DFT results

At the r2SCAN+rVV10 level, a lone Mg ad-atom on Re(0001) shows a distance to the nearest Re atom (at its lowest site) of 2.76 Å, a height above the clean surface's outermost atom (at its lowest site) of 2.24 Å, a Bader charge (at its lowest site) of 1.18 e, a magnitude of its Hirshfeld spin moment (at its lowest site) of 0.00 μB and an energy in the hcp hollow less that in the fcc hollow of 0.095 eV.